Simulation summary

Formula  Symmetry  System  lab value  Theory  Remark  Result
tetragonal Li3 Pd1  I4/mmm, no. 139  on the lattice of Li3In  -  DFT (PBE)  -  DOS within ~0.2 eV of E_F 0.317 states/eV per atom; Fermi-surface average of v_F 6.489 10⁵ m/s; elastic tensor component C11 11.88 GPa; elastic tensor component C12 17.06 GPa; elastic tensor component C13 7.38 GPa; elastic tensor component C33 17.58 GPa
C49 HfGe₂  -  -  -  DFT (r2SCAN)  -  DOS within ~0.2 eV of E_F 0.263 states/eV per atom
rock-salt HfC  Fm-3m, no. 225  -  shear modulus 179 GPa (rock salt), Young's modulus 461 GPa (B1 NaCl, 298 K), C11 500 GPa (B1 NaCl, 298 K), C12 114 GPa (B1 NaCl, 298 K), C44 180 GPa (B1 NaCl, 298 K)  DFT (PBEsol)  -  DOS within ~0.2 eV of E_F 0.144 states/eV per atom; Hill shear modulus 194.5 GPa; polycrystalline Young's modulus (Hill) 465.4 GPa; elastic tensor component C11 555.6 GPa; elastic tensor component C12 105.4 GPa; elastic tensor component C44 176.4 GPa
CaF2-type CoSi₂  -  -  Young's modulus 160 GPa, C11 225 GPa (single crystal, 298 K, ultrasonic), C12 138 GPa (single crystal, 298 K, ultrasonic)  DFT (PBEsol)  -  DOS within ~0.2 eV of E_F 0.339 states/eV per atom; Fermi-surface average of v_F 7.527 10⁵ m/s; Hill shear modulus 72.99 GPa; polycrystalline Young's modulus (Hill) 194.6 GPa; elastic tensor component C11 262.3 GPa; elastic tensor component C12 160.8 GPa
monoclinic Mo1 S2 Se2 Sn1  Cm, no. 8  -  -  DFT (PBE)  -  DOS within ~0.2 eV of E_F 0.356 states/eV per atom
cubic Ni2 Si1  Fm-3m, no. 225  -  -  DFT (LDA)  -  DOS within ~0.2 eV of E_F 0.596 states/eV per atom; Fermi-surface average of v_F 4.907 10⁵ m/s
rhombohedral Cd2 Li2 N1 P1  R3m, no. 160  -  -  DFT (PBEsol)  -  DOS within ~0.2 eV of E_F 0.057 states/eV per atom
tetragonal Ir1 Pt3  P4/mmm, no. 123  -  -  WC  -  DOS within ~0.2 eV of E_F 1.633 states/eV per atom
trigonal Re1 S3 Se1 Sn1  P3m1, no. 156  -  -  DFT (PBEsol)  -  DOS within ~0.2 eV of E_F 0.467 states/eV per atom; electron spin polarization in an energy window around E_F 62.02 %; maximum atom-resolved spin moment 0.713 μB
WP2  Cmc21  -2.4% biaxial strain in the (001) plane  -  DFT (PBE)  -  DOS within ~0.2 eV of E_F 0.165 states/eV per atom; energy difference ΔE with respect to the unstrained lattice 22.24 meV/atom; average of the two in-plane principal stresses (tension taken as positive) -10.16 GPa
hexagonal Ga1 Ni1 Ti1  P-62m, no. 189  -  -  DFT (PBE)  -  DOS within ~0.2 eV of E_F 0.584 states/eV per atom
rock-salt LuS  Fm-3m, no. 225  -  -  DFT (PBE)  -  DOS within ~0.2 eV of E_F 0.410 states/eV per atom; Fermi-surface average of v_F 9.538 10⁵ m/s
orthorhombic Ca1 Cu1 O1 S1  Pmmm, no. 47  -  -  SCAN  doubtful  DOS within ~0.2 eV of E_F 0.213 states/eV per atom
hexagonal Cr1 I1 P1  P-6m2, no. 187  on the lattice of MoPI  -  DFT (PBE)  -  DOS within ~0.2 eV of E_F 0.713 states/eV per atom; electron spin polarization in an energy window around E_F 58.73 %; maximum atom-resolved spin moment 3.382 μB
hexagonal Ag1 Al2 Sb1 Sn2  P-6m2, no. 187  on the lattice of SbAgSn2In2  -  DFT (PBE)  doubtful: the k-mesh, or the interpolation on it, may be too coarse  DOS within ~0.2 eV of E_F 0.401 states/eV per atom
trigonal Au6 Bi1 In2 Pd1  P3m1, no. 156  -  -  AM05  -  DOS within ~0.2 eV of E_F 0.375 states/eV per atom